Compound & Space group & Functional & Remark & Result & experiment \\
\hline
TaV3O10 & P4/n & r2SCAN+rVV10 & without LO-TO splitting & maximum zone-center phonon frequency (no LO-TO splitting) 1040 cm-1 & - \\
Zr₂MnNiPt₂Sb₃ & Imm2, #44 & r²SCAN & - & magnetization M 0.00 Bohr magnetons per atom & - \\
(10-3)-oriented AgBi₃O₆ surface & P2₁/c, #14 & r²SCAN & - & specific surface energy 0.63 J m-2 & - \\
SnAs2 & Pnma & r²SCAN & - & formation energy -0.04 eV/atom & - \\
Sc₃S₄ & Cmmm, #65 & PBEsol & - & formation energy -2.03 eV/atom & - \\
Sr₃Ga₂As₄ & C2/c, #15 & r2SCANh & - & theoretical direct band gap 1.65 eV; theoretical band-gap energy (incl. SOC) 1.51 eV; ρ 4.80 g/cm3; E_compound − E_competing phases -5 meV atom⁻¹ & density = 4.847 g/cm³ (single crystal, 200 K, calculated from X-ray cell) \\
HfTiMoO₇ & Cmcm, #63 & r²SCAN & - & formation energy -2.90 eV/atom & - \\
PrBiO₃ & R3c, #161 & r²SCAN & - & ρ 7.77 g/cm3; E_compound − E_competing phases 90 meV atom⁻¹ & - \\
(10-17)-oriented Na₆LaSb₃ surface & R-3m, #166 & r²SCAN & - & specific surface energy 0.44 J m-2 & - \\
Li₂MgHgP₂ & I-42d, #122 & r²SCAN & - & volume 18.4 Å³/atom & - \\
Ba₂LaHg₂Zn & P4/mmm, #123 & r²SCAN & - & bulk modulus 33 GPa & - \\
Li₂PdSi & F-43m, #216 & a learned potential, on a structure that the potential relaxed and DFT didn't & - & volume after relaxation with a machine-learning interatomic potential instead of DFT 12.68 Å³/atom; MLFF formation energy E_form of the MLFF-optimised structure without DFT re-optimisation -0.523 eV/atom; MLIP energy above competing phases (MLIP-relaxed structure, no DFT relaxation) 3 meV atom⁻¹ & - \\